First-principles data

With HSE06 on r2SCAN+rVV10 geometries, we obtain for h-BN-like AlN with 25% Gd substitution on the cation sublattice, layers constrained to be planar (fully relaxed Al36Gd12N48 supercell, one special quasi-random structure) (remark: this method missed its lab check; 4f levels left out) a calculated band gap (counting any defect levels) of 2.4 eV.
With HSE06 on r2SCAN+rVV10 geometries, we obtain for monolayer GeS (SnS type) (armchair strain: +4%, zigzag axis: fixed, ions relaxed, initial structure: polar) (remark: not checked against measurements) a calculated band gap of 2.5 eV.
Calculations on Ba-alloyed SrTiO3 perovskite with 1 Ba on the Sr sublattice per 4 formula units (stress-free, space group Pm) with HSE06 on r2SCAN+rVV10 geometries (remark: not checked against measurements; a lower form of the perovskite cell exists) yield a calculated band gap of 3.5 eV.
With HSE06 on r2SCAN+rVV10 geometries, we obtain for monoclinic Hf0.5Zr0.5O2 (P21/c) alloyed with Al and Ta at 12.5% and 12.5% of the metal sites, respectively (fully relaxed Hf12Zr12Al4Ta4O64 supercell, one special quasi-random structure) (remark: not checked against measurements) a calculated band gap (counting any defect levels) of 5.0 eV.
With HSE06 on r2SCAN+rVV10 geometries, we obtain for polar o-ZrO2 with 6.25% of the cations replaced by Ce (in-plane lattice fixed to the polar phase's (111) plane at 0% biaxial strain, most stable orientation of this phase, one Zr30Ce2O64 special quasirandom structure) (remark: not checked against measurements) a calculated band gap (counting any defect levels) of 4.0 eV.
With HSE06 on r2SCAN+rVV10 geometries, we obtain for antipolar orthorhombic ZrO2 (Pbca) with 6.25 cat.% Al, 3.12 cat.% Ce and charge-compensating oxygen vacancies (1.56% of O sites) (fully relaxed Zr29Al2CeO63 supercell, one special quasi-random structure) (remark: not checked against measurements) a calculated band gap (counting any defect levels) of 3.8 eV.
With HSE06 on r2SCAN+rVV10 geometries, we obtain for t-ZrO2:Sc (P42/nmc) with 6.25% Sc on the cation sublattice and 1.56% charge-compensating V_O on the O sublattice (in-plane lattice fixed to the polar phase's (001) plane at -1% biaxial strain, most stable orientation of this phase, one Zr30Sc2O63 special quasirandom structure) (remark: not checked against measurements) a calculated band gap (counting any defect levels) of 5.5 eV.
Calculations on the 180° domain wall on (100) in polar orthorhombic (Pca21) Hf0.75Zr0.25O2 (with the tetragonal pattern reversed and the polar layers in register, cations ordered with one Zr in each 12-atom cell) with r2SCAN+rVV10 (remark: not checked against measurements) yield a calculated band gap (of a single domain, on the supercell's k-mesh) of 4.7 eV, a calculated band gap (with the walls, on the supercell's k-mesh) of 4.5 eV, a valence band edge relative to a single domain's of 0.17 eV and a conduction band edge relative to a single domain's of -0.01 eV.
With PBEsol, we obtain for (Ca, Si)-codoped w-GaN with Ca on 8.33% and Si on 8.33% of cation sites ((0001) film, -2% biaxial strain, one Ga40Ca4Si4N48 SQS) (remark: the same calculation in HSE06 missed its lab check) a calculated band gap (counting any defect levels) of 1.6 eV.
Calculations on perovskite CaTiO3 with 1 Al for Ti and 1 Ta for Ti in 8 formula units (lowest arrangement found, stress-free, space group P-1) with LDA (remark: not checked against measurements) yield a calculated band gap of 2.4 eV.
Calculations on nitrogen-deficient layered hexagonal GaN (no buckling allowed) with Mg at a cation fraction of 6.25% compensated by vacancies at 2.08% of the nitrogen positions (fully relaxed Ga45Mg3N47 supercell, one special quasi-random structure) with HSE06 on r2SCAN+rVV10 geometries (remark: this method missed its lab check) yield a calculated band gap (counting any defect levels) of 1.6 eV.
Calculations on wurtzite AlN with In on 41.7% of the cation sites (stress-free, one quasi-random Al28In20N48 cell) with HSE06 on r2SCAN+rVV10 geometries (remark: this method missed its lab check) yield a calculated band gap (counting any defect levels) of 2.9 eV.
Calculations on tetragonal (P42/nmc) ZrO2 with La on 6.25% of the cation sites, Y on 6.25% of the cation sites and compensating vacancies on 3.12% of the O sites (stress-free, one quasi-random Zr28La2Y2O62 cell) with HSE06 on r2SCAN+rVV10 geometries (remark: not checked against measurements) yield a calculated band gap (counting any defect levels) of 5.5 eV.
With HSE06 on r2SCAN+rVV10 geometries, we obtain for wurtzite-structure ZnO with 25% of its cation sites occupied by Ca (fully relaxed, one Zn36Ca12O48 SQS, uniform switching through the layered hexagonal (P6_3/mmc) structure) a calculated band gap (at the transition state) of 3.1 eV.
Calculations on vacancy-compensated Mg-doped Pca2₁ HfO2, Mg on 3.12% of cation sites and vacancies on 1.56% of O sites ((111) film, +3% biaxial strain, one Hf31MgO63 SQS, lowest-barrier unconstrained switching path found, 32 f.u.) with HSE06 on r2SCAN+rVV10 geometries yield a calculated band gap (at the transition state) of 5.8 eV.
Calculations on ZB AlN containing 16.7% magnesium and 8.33% tantalum (cation basis) (fully relaxed Al36Mg8Ta4N48 supercell, one special quasi-random structure) with r2SCAN+rVV10 (remark: the same calculation in HSE06 missed its lab check) yield a calculated band gap (counting any defect levels) of 1.0 eV.